- MnFeAl2, slab cut parallel to the (110) plane, about 8 Å thick, with In for the outermost Al: r²SCAN DOS near E_F (about ±0.2 eV) 0.513 states/eV per atom, electron spin polarization in an energy window around E_F -28.50 %, maximum local spin moment 3.395 μB
- monoclinic BaAgI3 (space group C2/m, No. 12): MACE-MPA-0 (machine-learned potential) G_VRH 5.13 GPa, Young's modulus (Voigt–Reuss–Hill average) 13.86 GPa, Hill-averaged Poisson ratio 0.352, polycrystalline longitudinal elastic wave velocity v_l 2.150 km/s, shear sound speed (polycrystalline) 1.028 km/s, Debye characteristic temperature from elastic data 98.38 K
- Pu2Pt2In (space group P4/mbm): OFR2 (remark: not the ground state; doubtful: it includes the strain energy of another functional's geometry) E_form -0.86 eV atom⁻¹
- delafossite PtCoO2, cobalt-site sodium, 1 in 7: GGA-PBEsol (remark: doubtful) DOS near E_F (about ±0.4 eV) 0.491 states/eV per atom
- tetragonal ordered Cd0.25Hg0.75Se (space group I-42m, No. 121), selenium-site iodine, 1 in 16: MACE-MPA-0+D3(BJ) (machine-learned potential) ΔE_sub -0.17 eV
- W2C (space group P-31m), (11-20) surface, 7.8 Å film: HSEsol (remark: doubtful: it includes the strain energy of another functional's geometry) E_surf 3.86 J/m^2
- rhombohedral Y2Fe17N3 (space group R-3m, No. 166), neutral vacant iron site (site 2 of 4), 44-atom cell, from the pure elements: GGA-PBEsol energy of formation 1.68 eV
- triclinic Cu3AgSi2S2Se4 (space group P1, No. 1): GGA-PBEsol E_form -0.31 eV atom⁻¹
- tetragonal Ag2In2Sn (space group P4/mbm, No. 127), (101) surface, 7.6 Å film: GGA-PBEsol WF 4.08 eV
- tetragonal YCu4 (space group I4/mmm, No. 139): r²SCAN DOS near E_F (about ±0.2 eV) 0.419 states/eV per atom
- skutterudite rhodium triphosphide, neutral vacant phosphorus site, 32-atom cell: r²SCAN average nearest-neighbor outward relaxation at the defect site 0.050 Å, largest displacement magnitude among host-lattice atoms 0.322 Å
- trigonal In2AlAs3 (space group P-3m1, No. 164), neutral oxygen interstitial, 24-atom cell: GGA-PBEsol DOS near E_F (about ±0.4 eV) 0.375 states/eV per atom